Calculated properties

a bilayer of H-WSTe (S-W-Te from the bottom) midway between AbA BcB and AbA CaC stacking, sites lettered from the bottom, anions in capitals by optB86b-vdW (remark: not checked against measurements; rough, as the gap is nearly or fully closed; sensitive to the choice of valence shells) => total energy minus that of the AbA BcB stacking sequence 25.20 meV per unit cell, interlayer spacing d (between the facing atomic planes) 3.369 Å